First-principles data

Formula & Symmetry & Case & Theory & Remark & Te 3d core-level binding energy shift relative to substitutional Te on the As site in charge state +1 [eV] & Initial-state Te 3d binding-energy shift with respect to the Te_As defect with charge +1 [eV] & Core-hole screening contribution to the Te 3d binding-energy shift with respect to substitutional Te_As with charge +1 [eV] \\
\hline
CuAu-I ordered In$_{0.5}$Ga$_{0.5}$As & P$\bar{4}$m2, No. 115 & complex of Te incorporated on the As sublattice and a missing In atom, In and Ga in alternate (001) planes (the real alloy is mostly random), charge -2, atom: Te with 2 Ga at 2.68 Å and 1 In at 2.81 Å, part of the defect & r2SCAN ΔSCF & such values missed their lab check, which had only other elements; one k-point can split like atoms by about 0.3 eV & -0.99 & -1.01 & 0.02 \\